DFT results

When ScMgIr2 in P4/mmm is calculated with r2SCAN, the bulk resistivity times mean free path along the axis where the product is largest is 11.1 ×10⁻¹⁶ Ω m².

We ran r2SCAN on CaNbVIr2 in I-4m2 and found that its Nb magnetic moment is -0.09 μ_B, its V magnetic moment is 0.38 μ_B and its Ir magnetic moment is -0.04 μ_B.